According to r²SCAN, a neutral Cu interstitial (Cuᵢ) in cubic ScCu₆O₈ in Fm3̄m, No. 225 (supercell of 60 atoms) has a largest shift of a host atom of 0.050 Å.
According to r²SCAN, orthorhombic BaSrFe₂Rh₂P₄ in C222, No. 21 has a density of states within about 0.4 eV of the Fermi level of 0.396 states/eV per atom, a shear modulus (Hill average) of 55.97 GPa, a Young's modulus (Hill average) of 141.2 GPa, an energy of mixing from BaFeRhP2 and SrFeRhP2 in the I-4m2 structure of 7.769 meV/atom, a Poisson's ratio (Hill average) of 0.262 and a longitudinal speed of sound in a polycrystal of 5.351 km/s.
At the GGA-PBEsol level, a neutral Rh interstitial (Rhᵢ) in rhombohedral La₆RuIr₂Rh in R3, No. 146 (relative to the pure elements, supercell of 30 atoms) shows a formation energy of -0.71 eV.
At the MACE-MPA-0+D3(BJ) (machine-learned potential) level, a (010)-oriented orthorhombic La₂WN₄ surface in Fddd, No. 70 (10.6 Å thick layer) shows a surface energy of 1.36 J/m2.
According to rSCAN, a neutral Sc antisite on the In site (ScIn) (site 3 of 3) in orthorhombic YSc₂In₃N₆ in Pmm2, No. 25 (relative to the pure elements, supercell of 24 atoms) (remark: doubtful: it includes the strain energy of another functional's geometry) has a formation energy of -4.27 eV.
According to GGA-PBEsol, hexagonal dititanium carbide in P6̄2m, No. 189 has a formation energy of -0.45 eV/atom.
At the HSE level, a (0001)-oriented trigonal Co₂Ga₂Sn surface in P3̄m1, No. 164 (4.9 Å thick layer) (remark: doubtful) shows a work function of 4.75 eV.
According to r²SCAN, the (001) surface of Nb2VAu2 in I4/mmm (15.2 Å film) has a work function of 4.78 eV.
According to GGA-PBEsol, a (110)-oriented cubic MnNi₂Zn surface in Fm3̄m, No. 225 (4.0 Å thick layer) has a calculated band gap of 0.00 eV.
According to GGA-PBEsol, Heusler FeCo₂Ge in Fm3̄m, No. 225 has a density of states within about 0.4 eV of the Fermi level of 1.126 states/eV per atom and a largest spin moment on one atom of 2.807 μB.
According to HSE, a neutral F interstitial in CsSc2F7 in Cmmm (30-atom cell, from the pure elements) (remark: doubtful: it includes the strain energy of another functional's geometry) has a formation energy of 0.71 eV.
At the r2SCAN+D4 level, P substituting for N (PN) (site 3 of 5) in monoclinic Ga₅AlN₅As in Cm, No. 8 (1-in-15 replacement) shows a density of states within about 0.4 eV of the Fermi level of 0.035 states/eV per atom.
According to r²SCAN, monoclinic In₂BiSbTe₄ in P2/m, No. 10 (remark: doubtful: the cell's symmetry or starting geometry may have kept it from a lower structure) has a lattice constant a of 7.803 Å, a lattice constant b of 4.530 Å and a lattice constant c of 7.914 Å.
According to MS-B86bl, tetragonal Ta₅W₄Pd in P4/mmm, No. 123 has a density of states within about 0.4 eV of the Fermi level of 0.752 states/eV per atom.
At the GGA-PBEsol level, a (100)-oriented monoclinic CrPtNi₃ surface in C2/m, No. 12 (12.7 Å thick layer) shows a work function of 4.60 eV.
According to BLYP, cubic Ir₂AuTe₄ in Fd3̄m, No. 227 has a density of states within about 0.4 eV of the Fermi level of 0.390 states/eV per atom.
At the r2SCAN+D3(BJ) level, a sheet of Hf2Zr2VSe10 in C2/m (2 layers) shows a net magnetic moment of 0.07 μB/atom.
According to r²SCAN, monoclinic MgGaAlSe₂S₂ in C2, No. 5 has a mean electron effective mass of 0.28 m_e.
According to HSE, a neutral Y vacancy (VY) (next to 4 Ge and 3 Pd) in orthorhombic Y₄Pd₃Ge in Pmm2, No. 25 (relative to the pure elements, supercell of 32 atoms) (remark: doubtful: it includes the strain energy of another functional's geometry) has a formation energy of 3.54 eV.
According to r2SCAN+rVV10, monoclinic MgCdHgTe₃ in Cm, No. 8 has a calculated smallest direct gap of 1.083 eV.
At the r²SCAN level, Al substituting for Zn (AlZn) (site 1 of 3) in tetragonal MgZn₅O₆ in P4̄m2, No. 115 (1-in-20 replacement) shows a calculated widest gap near the Fermi level of 1.324 eV and a calculated gap between filled and empty levels of 0.000 eV.
At the r²SCAN level, a film, in (010) orientation, of Ni₃AsS (approximately 13 Å thick, indexed in the ordered unit cell, with O on the outermost S sites) shows a density of states within about 0.2 eV of the Fermi level of 0.799 states/eV per atom.
According to GGA-PBEsol, a (100)-oriented tetragonal Cd₅S₄Se surface in I4̄, No. 82 (4.6 Å thick layer) has a calculated smallest direct gap of 1.573 eV.
According to SOGGA, a neutral Si interstitial (Siᵢ) in orthorhombic Sc₂SiS in Cmcm, No. 63 (supercell of 32 atoms) has a density of states within about 0.4 eV of the Fermi level of 0.496 states/eV per atom.